Simulation summary

We ran hybrid DFT (HSE06) on oxygen vacancy (V_O) close to the interface between amorphous HfO$_{2}$ and amorphous InGa$_{3}$Zn$_{2}$O$_{8}$ (1.0 Å into the amorphous HfO2 from interface 1, at a site bonded to 3 Hf) (remark: one site in one model; one charge is only metastable; includes a wider rearrangement of the stack; a lower structure may be missing; this method missed its lab check; includes rebonding) and found that its ε$_{vert}$(+1→+2) − E$_{VBM}$(a-InGa$_{3}$Zn$_{2}$O$_{8}$) is 2.30 eV, its Franck-Condon relaxation energy in charge state +2 after the vertical transition from +1 is 2.90 eV and its mass-weighted structural difference between the equilibrium geometries in charge states +2 and +1 is 36.6 amu^½ Å.
We ran r2SCAN+rVV10 on wurtzite-type GaN with zinc substituted on 33.3% and niobium on 16.7% of the cation sites (stress-free, one quasi-random Ga24Zn16Nb8N48 cell) (remark: this method missed its lab check) and found that its ordinary component of the high-frequency dielectric tensor, E ⊥ c is 6.64 and its out-of-plane optical dielectric constant (parallel to c) is 7.02.
When the initial uptake of tricarbonyl(2,3-dimethylbutadiene)ruthenium with no inhibitor on clean Ru(0001) vs. AlN(0001) with 75% of the surface Al atoms terminated by NH$_{2}$ and 25% by NH$_{3}$ (precursor at 10 Pa) is calculated with transition-state theory on rev-vdW-DF2//r2SCAN+rVV10 (no better than guessing on published processes) (remark: this method missed its lab check on sticking probabilities; first steps on ideal surfaces, not a film's selectivity; this approach missed its lab check on selectivity; uptake on AlN may be too low; uptake on Ru(0001) may be too high), the orders of magnitude by which uptake on Ru(0001) is faster than on AlN at 150 °C is 20.1, the orders of magnitude by which uptake on Ru(0001) is faster than on AlN at 250 °C is 17.0 and the orders of magnitude by which uptake on Ru(0001) is faster than on AlN at 350 °C is 14.8.
We ran LAK on r2SCAN geometries on an O atom (bonded to 2 In and 1 Ga; 3.68 Å from the defect) at interstitial H (charge +1; as a hydroxyl; nearest metals In at 2.5 Å, In at 2.7 Å, In at 2.7 Å, In at 2.9 Å and Ga at 2.9 Å) in amorphous In-Ga-Zn-O (In:Ga:Zn = 3:2:1) (remark: such values missed their lab check; a learned potential made the glass) and found that its oxygen-17 quadrupolar coupling C_Q is 5.32 MHz.
When wurtzite-type GaN with lutetium substituted on 16.7% of the cation sites ((0001) film at +2% biaxial strain, one quasi-random Ga40Lu8N48 cell, single domain) is calculated with DFT (LDA) (remark: not checked against measurements), the stiffness tensor element c$_{11}$ is 281 GPa, the stiffness tensor element c$_{12}$ is 117 GPa, the stiffness tensor element c$_{13}$ is 110 GPa, the stiffness tensor element c$_{33}$ is 261 GPa and the stiffness tensor element c$_{44}$ is 86 GPa.
When the gas-phase dissociative ionization e⁻ + Hdmap → dmap⁺ (rearranged) + H + 2 e⁻ (parent molecule: 1-dimethylamino-2-propanol, dmap: 1-dimethylamino-2-propoxyl radical) is calculated with B2GP-PLYP-D3(BJ)//ωB97X-D3(BJ) (remark: this method's mean absolute error is over its lab check's limit), the 0 K thermochemical limit for the reaction is 9.10 eV.
We ran r2SCAN+rVV10 on the ligand transfer F* + BCl3 → Cl* + BFCl2, which hands Cl to the added Al atom (originally bonded to 5 F; already with 2 Cl in place of as many F) on (01-12) face of α-AlF$_{3}$ after addition of one AlF$_{3}$ formula unit (1.92 nm² cell) and found that its zero-point correction to the activation barrier from the adsorbed state is -0.02 eV, its ZPE correction to the transition-state energy (vs. separated reactants) is 0.01 eV and its zero-point energy correction to the pre-reaction adsorption energy is 0.03 eV.
When rutile TiO$_{2}$ codoped with 1 Al_Ti and 1 F_O per 8 f.u. (lowest arrangement found, (110) film clamped to the lattice of SnO2, space group P1, the ideal rutile cell's axes a ≤ b, single domain at 0 K and fixed strain) is calculated with DFT (PBEsol) (remark: the same calculation in r2SCAN+rVV10 missed its lab check; the cell is polar, so this may be a frozen ferroelectric's response; r2SCAN+rVV10 missed a lab check of how strain shifts anatase's soft mode; undoped rutile TiO2 comes out much too soft), the out-of-plane polarization change ΔP$_{⊥}$ under a field of 1 MV/cm applied in the softer sense is 3.51 μC cm⁻² and the electrostatic energy density stored at 1 MV/cm in the dielectrically softer direction along the film normal is 1.79 J/cm³.
We ran ωB97M-V//ωB97X-D3(BJ) on gaseous WF5(NEt2) (name: (diethylamido)pentafluorotungsten) and found that its proportion of N 2p character in the vertically ionised molecular orbital is 52 %, its proportion of W 5d character in the vertically ionised molecular orbital is 14 %, its proportion of C 2p character in the vertically ionised molecular orbital is 13 %, its proportion of F 2p character in the vertically ionised molecular orbital is 12 %, its proportion of H 1s character in the vertically ionised molecular orbital is 6 % and its RMS radius of the vertically ionized orbital is 1.8 angstrom.
When a P substitutional on O (P$_\text{O}$) in ferroelectric lithium tantalate is calculated with r2SCAN with HSE06 band edges (remark: a further charge may be stable; this method missed its lab check), the highest thermodynamically stable charge state is 7 e and the minimum stable charge state is -1 e.
When the gas-phase ligand exchange Mo(CH2CHCH2)Cp(CO)2 + AlH3 → MoHCp(CO)2 + AlH2(CH2CHCH2) is calculated with ωB97M-V//ωB97X-D3(BJ), the Eckart tunneling correction factor for the highest transition state at 100 °C is 1, the Eckart tunneling correction factor for the highest transition state at 200 °C is 1, the Eckart tunneling correction factor for the highest transition state at 300 °C is 1 and the Eckart tunneling correction factor for the highest transition state at 400 °C is 1.
We ran dielectric-dependent range-separated hybrid r2SCAN on Hf_Se in free-standing monolayer 1T-HfSe$_{2}$ (remark: a further charge may be stable) and found that its q$_{max}$ (stable charge states) is 2 e and its lowest stable charge state is -1 e.
When the reaction CH$_{2}$CCH$_{2}$* + O* → CH$_{2}$CCH* + OH* on the Mo(111) surface is calculated with harmonic transition-state theory on r2SCAN+rVV10//rev-vdW-DF2 (remark: the same calculation in rev-vdW-DF2 missed its lab check on barriers), the log₁₀(k$_{1}$/s⁻¹), forward step, per site with θ = 1 for each adsorbed reactant, T = 200 °C is 2.6, the log₁₀(k$_{1}$/s⁻¹), forward step, per site with θ = 1 for each adsorbed reactant, T = 300 °C is 4.4, the log₁₀(k$_{1}$/s⁻¹), forward step, per site with θ = 1 for each adsorbed reactant, T = 400 °C is 5.7 and the log10(k$_{rev}$/s⁻¹) at 300 °C, per site at unit coverages is 1.8.
When the N–vacancy complex (N$_\text{C}$–V$_\text{Si}$) in 4H-silicon carbide (4H polytype, charge 0, spin 3/2, on the hexagonal site of C and the quasi-cubic site of Si, about Cs symmetry, nucleus: Si with 4 C at 1.84 to 1.89 Å, 1.84 Å from the atom with the most spin, mean of 3 alike) is calculated with DD-PBE0 on HSE06 geometries (remark: a state with opposed spins is lower; not HSE06's ground state), the Voronoi spin population of the atom is 0.011 electrons.
When gaseous WOS2⁻ (doublet, anion of: oxodisulfidotungsten) is calculated with ωB97X-D3(BJ), the zero-point energy is 0.153 eV.
When the Al–H complex (Al$_\text{Hf}$–H$_\text{i}$) in monoclinic hafnium oxide (charge -1, spin 1/2, about C1 symmetry) is calculated with hybrid DFT (HSE06) (remark: this charge is never the stable one), the total spin-up minus spin-down population of the Al atoms is 0.00 electrons, the total spin-up minus spin-down population of the H atoms is 0.01 electrons, the total spin-up minus spin-down population of the Hf atoms is 0.64 electrons and the total spin-up minus spin-down population of the O atoms is 0.35 electrons.
When tricarbonyl(trimethylenemethane)ruthenium adsorbed on a full inhibitor layer of benzaldehyde (bound by benzaldehyde → C7H5O* + ½ H2; 2.5 per nm²), less one molecule per cell, on bare Ru(0001) surface (1.57 nm² cell) is calculated with r2SCAN+rVV10 (remark: it binds more strongly between the inhibitors), the shortest hydrogen–ruthenium distance, from the molecule to the surface is 2.73 angstrom, the z-position of the precursor Ru relative to the top heavy atom of the undisturbed layer is 2.8 angstrom and the net Bader charge of the adsorbed molecule is -0.06 e.
When an O atom (bonded to 3 In; 2.57 Å from the defect) at interstitial H (charge -1; as H on metal; nearest metals In at 1.9 Å, In at 2.0 Å, Ga at 3.0 Å, In at 3.1 Å and In at 3.4 Å) in In-Ga-O in the amorphous phase (In:Ga at. ratio 3:1) is calculated with LAK on r2SCAN geometries (remark: such values missed their lab check; a learned potential made the glass; usually not the lowest form at this charge; includes a lasting rearrangement of the glass), the oxygen-17 quadrupolar coupling C_Q is 4.34 MHz.
When decomposition of adsorbed CC(O)O to adsorbed CO$_{2}$ and adsorbed atomic carbon on the Ir(211) surface is calculated with r2SCAN+rVV10//rev-vdW-DF2 (remark: not checked against measurements), the reaction energy relative to isolated adsorbed species, without coadsorbate interactions is -0.02 eV.
We ran r2SCAN-D4//ωB97X-D3(BJ) on the gas-phase dissociative electron attachment e⁻ + InMe2(dmp) → InMe(dmp)⁻ + CH3 (dmp: 3-dimethylaminopropyl) (remark: not checked against measurements) and found that its 0 K thermochemical limit for the reaction is 1.71 eV.
We ran DFT (r2SCAN) on a regular Si-Si bond near the interface of Si4O5N2 on Si(001) (0.1 Å into the amorphous Si4O5N2 from interface 2, total charge 0, reaction: Si-Si + HF → Si-F + H-Si) (remark: one path at one site in one model; not checked against measurements) and found that its apparent activation energy relative to the separated neutral site and gas-phase HF is 1.54 eV and its final-state energy, E$_{FS}$, with the bare neutral site and HF in the gas phase as the energy zero is 0.50 eV.
When a Ga atom (bonded to 5 O; 2.61 Å from the defect) at an O vacancy holding two H (charge +2; as one H on metal and a hydroxyl; the missing O was bonded to 2 In, 1 Ga and 1 Zn; nearest metals Ga at 2.0 Å, In at 2.2 Å, Zn at 2.5 Å, In at 2.5 Å and Zn at 3.2 Å) in amorphous InGaZnO4 is calculated with LAK on r2SCAN geometries (remark: such values missed their lab check; a learned potential made the glass), the ⁷¹Ga quadrupole coupling C_Q (eQV_zz/h) is 16.1 MHz.
When substitutional Y (Y$_\text{Si}$) in diamond cubic silicon (charge 0, spin 1/2, about C1 symmetry, nucleus: Si with 4 Si at 2.32 to 2.37 Å, 2.32 Å from the atom with the most spin) is calculated with PBEsol on HSE06 geometries (remark: sensitive to the k-mesh), the Voronoi spin population of the atom is 0.018 electrons.
When the reaction SiCl2* → SiCl* + Cl* (decomposition of an adsorbed fragment; the group's Cl moves to a surface Ge atom that is two bonds from its site) bridging the two atoms of one dimer (Ge and Ge) on Ge-terminated Si(001)-(2×1), clean apart from the reaction site, with Ge as the top atomic layer (2.36 nm² cell) is calculated with r2SCAN+rVV10 (remark: not checked against measurements), the reaction energy ΔE is 0.44 eV.
When H interstitial in amorphous In-Ga-O (In:Ga = 1:5) (180-atom sample no. 8) is calculated with r2SCAN + transition-state theory (remark: a learned potential made the glass; not checked against measurements), the proton/deuteron diffusivity ratio (100 °C) is 3.1, the proton/deuteron diffusivity ratio (200 °C) is 2.6, the proton/deuteron diffusivity ratio (300 °C) is 2.2 and the proton/deuteron diffusivity ratio (400 °C) is 2.0.
When the K + Pt system (two neutral atoms in free space) (lowest electronic state found, head-on collision, by centre-of-mass energy) is calculated with scalar-relativistic r2SCAN (remark: not checked against measurements), the r$_{min}$ at 300 eV is 0.850 angstrom, the r$_{min}$ at 1000 eV is 0.621 angstrom and the r$_{min}$ at 3000 eV is 0.4389 angstrom.
We ran rev-vdW-DF2//r2SCAN+rVV10 on the reaction HCl(g) → HCl(surface, split or whole) on otherwise bare anatase TiO$_{2}$(101) slab carrying 5.2 adsorbed HCl per nm² (1.16 nm² cell) (remark: not checked against measurements) and found that its mean ΔE$_{rxn}$ from zero up to this coverage is -1.07 eV and its interval-averaged reaction energy (coverage from 3.4/nm² to the current coverage) is -1.17 eV.
We ran HSE06 on r2SCAN geometries on an O vacancy (charge +1; the missing O was bonded to 2 In and 1 Ga; nearest metals Ga at 1.8 Å, In at 2.2 Å, In at 2.6 Å, In at 3.2 Å and In at 3.4 Å) in In-Ga-O in the amorphous phase (In:Ga at. ratio 2:1) (remark: not checked against measurements; a learned potential made the glass; it may ionize in a larger cell; this form is never the stable one in HSE06) and found that its standard deviation of the full EPR spectrum due to In, Ga and H hyperfine splittings is 108.0 mT, its residual In, Ga and H hyperfine-induced ESR width without the dominant nucleus (SD of the full spectrum about its centre) is 59.4 mT and its normalized participation ratio of the spin density (~180-atom cell) is 0.047.
When the reaction HfCp2Cl2 → Hf(C5H5)2Cl* + Cl* (HfCp2Cl2 = dichlorobis(cyclopentadienyl)hafnium) at a full inhibitor layer of acetylacetone (enol) (bound by Hacac → C5H7O2* + ½ H2; 2.7 per nm²) on bare W(110) surface (1.48 nm² cell, gas at 10 Pa) is calculated with transition-state theory on optB88-vdW//r2SCAN+rVV10 (remark: not checked against measurements; other bonds change too; the inhibitors move aside, over an unknown barrier; with estimated vibrations), the activation energy of the reaction from the adsorbed state, from the local Arrhenius slope at 250 °C is 0.47 eV, the decadic logarithm of the rate coefficient in s⁻¹ for reaction out of the adsorbed state at 250 °C is 7.5 and the log10(forward TOF / s⁻¹) at 250 °C, without the back reaction is -0.9.
We ran DFT (r2SCAN) on Cl hopping between interstitial positions in orthorhombic TiSi$_{2}$ (titanium disilicide) (Fddd) (at rest Cl takes a site of Si and pushes that atom out, at the highest saddle for diffusion in three dimensions, Cl next to 4 Si and 4 Ti, host Si displaced off the lattice sites) and found that its QTAIM atomic charge q(Cl) is -1.01 e and its Cl Bader volume is 16.3 Å3.
When hexagonal MoSn$_{2}$ (P6$_{2}$22) (r2SCAN structure) is calculated with PBEsol + Boltzmann transport with a constant mean free path (remark: the same calculation in r2SCAN missed its lab check; so anisotropic that a polycrystal's value can lie far from the mean), the ordinary Hall coefficient for B ∥ a and ω$_{cτ}$ ≪ 1 at 295 K (R$_{H}$ < 0 for electrons) is 10.7 ×10⁻¹⁰ m³/C, the ordinary weak-field Hall coefficient at 295 K with the field along the c axis (negative for electron-like carriers) is -8.74 ×10⁻¹⁰ m³/C and the direction-averaged ordinary low-field Hall coefficient R$_{H}$ at 295 K (negative for electrons) is 4.21 ×10⁻¹⁰ m³/C.
When an O atom (neighbours Zn at 1.95 Å (which has 4 O), Zn at 1.98 Å (3 O), Zn at 2.03 Å (4 O), Zn at 2.11 Å (4 O); 2.7 Å from the defect) at an O vacancy holding two H (charge +1; as two H on metals; the missing O was bonded to 1 In and 3 Zn; nearest metals Zn at 2.0 Å, Zn at 2.1 Å, In at 2.2 Å, Zn at 2.8 Å and Zn at 3.3 Å) in amorphous In-Ga-Zn oxide (In:Ga:Zn = 3:1:1) is calculated with HSE06 on r2SCAN geometries (remark: a learned potential made the glass; the structure isn't a minimum in HSE06; this form is never the stable one in HSE06), the s-orbital spin population in the atom's PAW sphere is 0.002 electrons and the on-site p spin magnetisation within the PAW radius is 0.078 electrons.